DFT results

HSE06+D3(BJ) gives monoclinic AgAuGe₂Se₂S₄ (Cm) (remark: doubtful: the cell and its end members may not have kept one structure) an energy of mixing from AgGeSeS2 and AuGeSeS2 in the C2/m structure of -21.35 meV/atom.